- ZrAg$_3$Cl$_7$ (Cm, No. 8): r2SCAN+rVV10 shifted to the HSE06 gap long-wavelength index of refraction 1.93, electronic dielectric constant 3.71, RI at 589 nm 1.98, Δn(λ → ∞) 0.024, Δn at 589 nm 0.025, V-number 21
- KYB$_4$H$_{16}$ (Cmcm, No. 63): r2SCAN shifted to the HSE06 gap long-wavelength index of refraction 1.55, electronic dielectric constant 2.39, RI at 589 nm 1.56, Δn(λ → ∞) 0.011, Δn at 589 nm 0.012, V-number 43
- PaCr$_2$RbO$_8$ (C2/m, No. 12): r2SCAN shifted to the HSE06 gap long-wavelength index of refraction 1.96, electronic dielectric constant 3.82, RI at 589 nm 2.16, Δn(λ → ∞) 0.072, Δn at 589 nm 0.161, lowest photon energy with direct absorption coefficient α$_{dir}$ ≥ 1 μm⁻¹ 2.35 eV
- alpha-AlLiH$_4$ (P2$_1$/c, No. 14): r2SCAN shifted to the HSE06 gap long-wavelength index of refraction 1.67, electronic dielectric constant 2.79, RI at 589 nm 1.71, Δn(λ → ∞) 0.026, Δn at 589 nm 0.029, V-number 29
- ZnSeO$_4$ (I$\bar{4}$, No. 82): r2SCAN shifted to the HSE06 gap long-wavelength index of refraction 1.62, electronic dielectric constant 2.61, RI at 589 nm 1.64, Δn(λ → ∞) 0.028, Δn at 589 nm 0.029, V-number 47
- Y$_2$Ge$_2$O$_7$ (C2/m, No. 12): r2SCAN shifted to the HSE06 gap long-wavelength index of refraction 1.76, electronic dielectric constant 3.09, RI at 589 nm 1.78, Δn(λ → ∞) 0.037, Δn at 589 nm 0.039, V-number 53 [observed: Y2Ge2O7 (P41212): refractive index = 1.84]
- PuRbO$_4$ (P2$_1$/c, No. 14): r2SCAN shifted to the HSE06 gap long-wavelength index of refraction 2.06, electronic dielectric constant 4.25, RI at 589 nm 2.16, Δn(λ → ∞) 0.087, Δn at 589 nm 0.129, V-number 12
- PH$_4$I (P4/nmm, No. 129): r2SCAN shifted to the HSE06 gap + SOC long-wavelength index of refraction 2.04, electronic dielectric constant 4.14, RI at 589 nm 2.11, Δn(λ → ∞) 0.035, Δn at 589 nm 0.040, V-number 19
- Li2ScCl5 (Cmcm): r2SCAN shifted to the HSE06 gap long-wavelength index of refraction 1.72, electronic dielectric constant 2.95, RI at 589 nm 1.75, Δn(λ → ∞) 0.053, Δn at 589 nm 0.059, V-number 32
- Sn$_2$UTl$_3$S$_6$ (C2/m, No. 12): r2SCAN+rVV10 shifted to the HSE06 gap long-wavelength index of refraction 3.08, electronic dielectric constant 9.50, RI at 589 nm 3.63, Δn(λ → ∞) 0.156, Δn at 589 nm 0.226, lowest photon energy with direct absorption coefficient α$_{dir}$ ≥ 1 μm⁻¹ 1.84 eV
- TcCoAcO$_6$ (P312, No. 149): r2SCAN+U shifted to the HSE06 gap long-wavelength index of refraction 2.44, electronic dielectric constant 5.97, RI at 589 nm 2.64, Δn(λ → ∞) 0.161, Δn at 589 nm 0.275, lowest photon energy with direct absorption coefficient α$_{dir}$ ≥ 1 μm⁻¹ 1.94 eV
- C$_{14}$H$_{11}$N$_3$O$_2$ (P$\bar{1}$, No. 2): r2SCAN+rVV10 shifted to the HSE06 gap long-wavelength index of refraction 1.81, electronic dielectric constant 3.28, RI at 589 nm 1.87, Δn(λ → ∞) 0.335, Δn at 589 nm 0.374, V-number 16
- AgRb$_2$Cl$_7$ (C2/m, No. 12): r2SCAN+rVV10 shifted to the HSE06 gap long-wavelength index of refraction 2.11, electronic dielectric constant 4.47, RI at 589 nm 2.45, Δn(λ → ∞) 0.174, Δn at 589 nm 0.770, lowest photon energy with direct absorption coefficient α$_{dir}$ ≥ 1 μm⁻¹ 1.74 eV
- AgLiF$_2$ (C2/m, No. 12): r2SCAN shifted to the HSE06 gap long-wavelength index of refraction 1.79, electronic dielectric constant 3.21, RI at 589 nm 1.83, Δn(λ → ∞) 0.107, Δn at 589 nm 0.123, V-number 29
- IrAgS$_2$ (P6$_3$/mmc, No. 194): r2SCAN shifted to the HSE06 gap long-wavelength index of refraction 3.09, electronic dielectric constant 9.55, RI at 589 nm 3.75, Δn(λ → ∞) 0.004, Δn at 589 nm 0.675, lowest photon energy with direct absorption coefficient α$_{dir}$ ≥ 1 μm⁻¹ 2.12 eV
- HfY$_3$K$_3$Se$_8$ (R$\bar{3}$m, No. 166): r2SCAN+rVV10 shifted to the HSE06 gap long-wavelength index of refraction 2.33, electronic dielectric constant 5.41, RI at 589 nm 2.51, Δn(λ → ∞) 0.175, Δn at 589 nm 0.261, lowest photon energy with direct absorption coefficient α$_{dir}$ ≥ 1 μm⁻¹ 2.74 eV